Computed values

YLuO₃ (#156)
functional: DFT (PBEsol)
V/N: 13 Å³/atom

W₄Fe₂B (#227)
functional: DFT (PBE)
maximum local spin moment: 1.650 μB

alpha-cristobalite SiO2 (P41212), +2% uniaxial strain along [110]
functional: r2SCAN meta-GGA
conduction-band effective mass: 0.55 m_e
experiment: SiO2 (amorphous): electron mass = 0.5 m_e (film, tunnelling effective mass, thermally grown thin oxide, Fowler-Nordheim tunnelling)

SnSiO4 (P2)
functional: MACE-MPA-0 (machine-learned potential)
V/N: 16 Å³/atom

ZnHgTe₂ (#115), +1% biaxial strain in the (001) plane
functional: DFT-LDA
V/N: 31 Å³/atom

Ga₄TeSe₂S (#156)
functional: rSCAN
theoretical electronic band gap: 1.0 eV

Chevrel-phase NaMo₆Se₈, at 4 GPa
functional: DFT (PBEsol)
N(E) within ~0.4 eV of E_F: 0.535 states/eV per atom

Hf3ZrO8 (Cmmm), at 10 GPa
functional: r2SCAN meta-GGA
a-axis length: 7.058 Å
b: 9.982 Å
unit-cell parameter c: 3.529 Å
volumetric mass density: 10.08 g/cm3
mean NN distance: 2.156 Å
distance from hafnium to the closest atom in its first coordination shell: 2.152 Å

SiGe (Imm2)
functional: MACE-MPA-0 (machine-learned potential)
bulk modulus: 79 GPa

YInN₂ (#166)
functional: DFT (PBE)
V/N: 14 Å³/atom

PtCoTaAs₃ (#26)
functional: DFT (PBE)
V/N: 16 Å³/atom

A15 Mo3Ga (Pm-3n), at 4.5 GPa
functional: WC
N(E) within ~0.2 eV of E_F: 0.457 states/eV per atom